Calculated properties

Crystal & System & Method & Remark & Adsorption energy, defined as E(adsorbate/surface) − E(surface) − E(free adsorbate) [eV] \\
\hline
H2O adsorbed on bare α-quartz SiO2(0001), closed by siloxane bridges & coverage 0.70 per nm², intact & HSE06-D3//r2SCAN+rVV10 & not checked against measurements & -0.18 \\